Calculated properties

R-Nb$_{2}$O$_{5}$, -1% (010) biaxial strain | HSE06 | longest distance from O to its first shell of neighbours 2.164 Å | strain normal to the (010) plane 0.687 %